First-principles data

With r2SCAN+rVV10+SOC, we obtain for K2Sc2Bi2Se in I4/mmm an electronic density of states near the Fermi level (within about 0.4 eV) of 0.227 states/eV per atom.
With r2SCAN+D3(BJ)-ATM, we obtain for SrAuBi in P-6m2 an E_form of -0.80 eV atom⁻¹.
Calculations on a (010) slab of Ba3MgGe2 in Ibam (15.3 Å film) with hybrid DFT (HSE06) yield a calculated direct band gap of 0.517 eV.
Calculations on a (110) slab of NbMoCr2C2 in P4mm (6.5 Å film) with DFT (PBEsol) yield a surface energy γ of 2.11 J/m2.
Calculations on Ag_Zr in Co2ZrSi2 in I4/mmm (1 in 5) with r2SCAN+SOC yield a substitution energy E_sub of 3.97 eV.
With rev-vdW-DF2, we obtain for Y_Ge^× (site 2 of 3) in Y2Cu3GaGe4 in P-4m2 (30-atom cell, from the pure elements) (remark: doubtful: it includes the strain energy of another functional's geometry) a defect formation enthalpy ΔHf of 1.17 eV.
With DFT (r2SCAN), we obtain for Sc_W in inverse trirutile WV2O6 (1 in 4) a lattice parameter a of 4.613 Å, a cell parameter along the c axis of 8.874 Å, a doped-site bond distance d_avg, averaged over the 6 nearest neighbours of 2.086 Å and a relative change in volume per atom of -0.256 %.
With DFT (PBEsol), we obtain for a (110) film of NbCu2 (about 10 Å thick ({100} on the underlying cubic axes)) a lattice parameter a of 3.827 Å, a cell parameter along the b axis of 11.00 Å, an average distance from each atom to its closest neighbor of 2.512 Å and a thickness between the outermost atoms of 7.543 Å.
Calculations on a (101) slab of PdAg4Zn5 in P4/mmm (9.1 Å film) with hybrid DFT (HSE06) yield a WF of 3.99 eV.
With AM05, we obtain for a (10-10) slab of La3In2Ge (about 9 Å thick (on the ordered crystal's own axes), with Al for the outermost In) a WF of 2.44 eV.
Calculations on a (110) slab of RhGaSb in F-43m (4.3 Å film) with PBEsol+DMFT yield a largest long-lived d-shell local moment in the paramagnetic state of 0.071 μB, a highest instantaneous on-site magnetic moment of the d electrons of 1.129 μB and a quasiparticle mass enhancement of 1.056.
Calculations on a sheet of Hf3S2Se3Te in Cm (1 layer) with HSE06+D3 yield an EA of 4.73 eV.